* Mg$_{2}$TiGeO$_{6}$ (space group R3, #146), -1% isotropic strain within the (0001) plane: rigid-ion Morse (force field) strain energy 2.828 meV atom⁻¹, average in-plane stress (tensile positive) -4.484 GPa
* Ag$_{3}$Cu$_{3}$Sn$_{2}$ (space group Pm, #6): PBEsol cell volume per atom 16 Å³/atom
* InAl$_{2}$P$_{3}$ (space group P3m1, #156), -2.4% isotropic strain within the (0001) plane: PBE direction-averaged hole mass m$_{h}$ (harmonic mean) 0.317 m0, strain energy 13.57 meV atom⁻¹, average in-plane stress (tensile positive) -4.099 GPa
* BN (space group F-43m), +2.4% uniaxial strain along [110], other dimensions held: HSE06 calculated band gap 5.6 eV; vs measured: unstrained BN (cubic, F-43m): band gap = 6.5 eV
* TaV2CN2 (space group Amm2), -1.6% biaxial strain in the (001) plane: LDA calculated band gap 0.0 eV
* lead monoselenide, ultrathin sheet, +1.2% equibiaxial in-plane strain: optB88-vdW direction-averaged hole mass m$_{h}$ (harmonic mean) 0.161 m0, strain energy 3.216 meV atom⁻¹, mean in-plane 2D stress (positive = tensile) 0.849 N/m
* MgZnSe$_{2}$ (space group P6$_{3}$mc, #186), +3.6% isotropic strain within the (0001) plane: LDA calculated band gap 1.2 eV
* Mg3ZnO4 (space group P-43m): PBE+D3(BJ) calculated band gap 2.6 eV